DFT results

compound	space group	functional	result
samarium ruthenium germanide (Sm2RuGe2)	C2/m	r2SCAN meta-GGA	number of electrons in occupied 5d states per Sm atom 2.1; DOS-weighted average of E − EF over occupied Sm 5d states -2.11 eV; number of electrons in occupied 4d states per Ru atom 7.4; DOS-weighted average of E − EF over occupied Ru 4d states -2.20 eV; number of electrons in occupied 4s states per Ge atom 1.3; DOS-weighted average of E − EF over occupied Ge 4s states -8.76 eV
Y4Ge3	I-43d	r2SCAN meta-GGA	number of electrons in occupied 4d states per Y atom 1.9; DOS-weighted average of E − EF over occupied Y 4d states -2.43 eV; number of electrons in occupied 4s states per Ge atom 1.4; DOS-weighted average of E − EF over occupied Ge 4s states -8.43 eV; number of electrons in occupied 4p states per Ge atom 3.3; DOS-weighted average of E − EF over occupied Ge 4p states -2.18 eV
C6H12K2MnN8O16	P-1	r²SCAN+U+rVV10	number of electrons in occupied 2p states per O atom 4.7; centre of gravity of the occupied O 2p states with respect to the top of the valence band -4.48 eV; number of electrons in occupied 2p states per N atom 2.5; centre of gravity of the occupied N 2p states with respect to the top of the valence band -6.37 eV; number of electrons in occupied 1s states per H atom 0.4; centre of gravity of the occupied H 1s states with respect to the top of the valence band -7.82 eV
FeAsP	P2/m	r2SCAN meta-GGA	number of electrons in occupied 3d states per Fe atom 7.0; centre of gravity of the occupied Fe 3d states with respect to the top of the valence band -1.59 eV; number of electrons in occupied 4s states per As atom 1.6; centre of gravity of the occupied As 4s states with respect to the top of the valence band -10.96 eV; number of electrons in occupied 4p states per As atom 3.4; centre of gravity of the occupied As 4p states with respect to the top of the valence band -3.70 eV
La4IrTe2Se	P2/m	r²SCAN+rVV10	number of electrons in occupied 5d states per La atom 2.1; DOS-weighted average of E − EF over occupied La 5d states -2.77 eV; number of electrons in occupied 4f states per La atom 0.2; DOS-weighted average of E − EF over occupied La 4f states -2.36 eV; number of electrons in occupied 5d states per Ir atom 8.0; DOS-weighted average of E − EF over occupied Ir 5d states -2.56 eV
calcium lanthanum oxide (Ca3La4O9)	R3	r2SCAN meta-GGA	number of electrons in occupied 5d states per La atom 1.3; centre of gravity of the occupied La 5d states with respect to the top of the valence band -1.84 eV; number of electrons in occupied 4f states per La atom 0.2; centre of gravity of the occupied La 4f states with respect to the top of the valence band -1.02 eV; number of electrons in occupied 2p states per O atom 4.9; centre of gravity of the occupied O 2p states with respect to the top of the valence band -1.27 eV
Ba2SrGe2	P4/mbm	r2SCAN meta-GGA	number of electrons in occupied 5p states per Ba atom 6.0; DOS-weighted average of E − EF over occupied Ba 5p states -13.71 eV; number of electrons in occupied 4s states per Ge atom 1.7; DOS-weighted average of E − EF over occupied Ge 4s states -7.45 eV; number of electrons in occupied 4p states per Ge atom 3.8; DOS-weighted average of E − EF over occupied Ge 4p states -1.23 eV
Y-Ag-In compound YAg8In3	P3m1	r2SCAN meta-GGA	number of electrons in occupied 5p states per In atom 2.4; DOS-weighted average of E − EF over occupied In 5p states -2.92 eV
ordered LaRhGe0.5Si0.5	P4mm	r2SCAN meta-GGA	number of electrons in occupied 5d states per La atom 2.3; DOS-weighted average of E − EF over occupied La 5d states -2.29 eV; number of electrons in occupied 4f states per La atom 0.2; DOS-weighted average of E − EF over occupied La 4f states -2.19 eV; number of electrons in occupied 4d states per Rh atom 8.3; DOS-weighted average of E − EF over occupied Rh 4d states -3.35 eV
C12H4Cl8CrN2	C2/c	r²SCAN+rVV10	number of electrons in occupied 1s states per H atom 0.7; centre of gravity of the occupied H 1s states with respect to the top of the valence band -6.07 eV; number of electrons in occupied 3p states per Cl atom 5.1; centre of gravity of the occupied Cl 3p states with respect to the top of the valence band -3.09 eV
gold germanide (Au3Ge2)	Cmcm	r2SCAN meta-GGA	number of electrons in occupied 5d states per Au atom 9.6; DOS-weighted average of E − EF over occupied Au 5d states -5.06 eV; number of electrons in occupied 4s states per Ge atom 1.7; DOS-weighted average of E − EF over occupied Ge 4s states -8.46 eV; number of electrons in occupied 4p states per Ge atom 2.8; DOS-weighted average of E − EF over occupied Ge 4p states -4.00 eV
Sr-Al-Sn compound Sr5Al2Sn5	C2/m	r2SCAN meta-GGA	number of electrons in occupied 3p states per Al atom 2.4; DOS-weighted average of E − EF over occupied Al 3p states -2.78 eV; number of electrons in occupied 5s states per Sn atom 1.6; DOS-weighted average of E − EF over occupied Sn 5s states -7.06 eV; number of electrons in occupied 5p states per Sn atom 3.5; DOS-weighted average of E − EF over occupied Sn 5p states -1.75 eV
Li2Ti2RhIrGa2	P-4m2	r2SCAN meta-GGA	number of electrons in occupied 3d states per Ti atom 2.8; DOS-weighted average of E − EF over occupied Ti 3d states -1.67 eV; number of electrons in occupied 4d states per Rh atom 8.4; DOS-weighted average of E − EF over occupied Rh 4d states -2.76 eV; number of electrons in occupied 5d states per Ir atom 8.0; DOS-weighted average of E − EF over occupied Ir 5d states -2.99 eV
lanthanum rhenium oxide (La2ReO5)	I4/m	r2SCAN meta-GGA	number of electrons in occupied 5d states per La atom 1.1; centre of gravity of the occupied La 5d states with respect to the top of the valence band -3.70 eV; number of electrons in occupied 4f states per La atom 0.2; centre of gravity of the occupied La 4f states with respect to the top of the valence band -2.57 eV; number of electrons in occupied 5d states per Re atom 4.6; centre of gravity of the occupied Re 5d states with respect to the top of the valence band -4.35 eV
Ce-Ni-Sn compound CeNi2Sn2	I4/mmm	r2SCAN meta-GGA	number of electrons in occupied 5s states per Sn atom 1.4; DOS-weighted average of E − EF over occupied Sn 5s states -7.85 eV; number of electrons in occupied 5p states per Sn atom 3.0; DOS-weighted average of E − EF over occupied Sn 5p states -2.90 eV
K5AgI6	C2/m	r²SCAN+rVV10	number of electrons in occupied 3p states per K atom 6.0; centre of gravity of the occupied K 3p states with respect to the top of the valence band -12.79 eV; number of electrons in occupied 4d states per Ag atom 10; centre of gravity of the occupied Ag 4d states with respect to the top of the valence band -2.07 eV; number of electrons in occupied 5p states per I atom 5.7; centre of gravity of the occupied I 5p states with respect to the top of the valence band -1.16 eV